Calculated properties

When HfAl$_2$BaO$_6$ (space group P-1) is calculated with r2SCAN, the volume is 14 Å³ per atom.